DFT results

The band of the rock of NH2 bonded to Si (2 modes per cell) at the reacting site before the step N-H* + Hf(NEtMe)4 → N-Hf(NEtMe)3* + HNEtMe on Si(100)-(2×1) surface made up of H–Si–Si–NH2 dimers with all NH2 groups on one side of the row (cell area 1.2 nm²) was studied in rev-vdW-DF2 (remark: not checked against measurements), where its infrared intensity I_⊥ (per cell, field perpendicular to the surface plane) equals 0.2 km/mol.

Within DFT (PBEsol), the band of the Si-N stretch of NH2 bonded to Hf and Si (one mode per cell) at the reacting site before the step N-Hf(NH2)(NMe2)2* + NH3 → N-Hf(NH2)2(NMe2)* + HNMe2 (earlier: Hf(NMe2)4 binds at N-H and loses NMe2 as HNMe2, then NH3 replaces the grafted group's NMe2 with NH2, releasing HNMe2) on β-Si3N4(0001) covered with NH2 (6.0 nm⁻²) and NH (6.0 nm⁻²) (cell area 1.5 nm²) (remark: not checked against measurements) is found to have an infrared intensity I_⊥ (per cell, field perpendicular to the surface plane) of 60 km/mol.

Within rev-vdW-DF2, the band of the bend of OH bonded to Hf and Si (one mode per cell) at the reacting site after the step O-H* + Hf(NEt2)4 → O-Hf(NEt2)3* + HNEt2 on OH-terminated α-cristobalite SiO2(101) with 4.9 single Si-OH groups per nm² (cell area 1.6 nm²) (remark: not checked against measurements; the product may have lower forms) is found to have an infrared intensity I_⊥ (per cell, field perpendicular to the surface plane) of 11 km/mol.

Within rev-vdW-DF2, the band of the bend of OH bonded to Ga and W (the higher in wavenumber of 2 such; one mode per cell) at the reacting site before the step O-H* + O-WF5* → (O)2WF4* + HF (earlier: WF6 binds at O-H and loses F as HF) on amorphous InGaZnO4 surface with 6.9 OH groups per nm² (cell area 1.2 nm²) (remark: not checked against measurements; one small patch, and a learned potential made the glass) is found to have an infrared intensity I_⊥ (per cell, field perpendicular to the surface plane) of 15 km/mol.